Simulation summary

| Formula | Space group | Case | Theory | Remark | Substitution energy [eV] |
|---|---|---|---|---|---|
| Au3SnSb2 | I4/mmm | Ga substituting for Sn, 1 in 5 | GGA-PBEsol | - | 0.3 |
| Ir₃PtGe₄ | Pm, No. 6 | Sb_Ge (next to 4 Ir and 2 Pt), 1 in 16 | r²SCAN+SOC | doubtful: it includes the strain energy of another functional's geometry | 0.3 |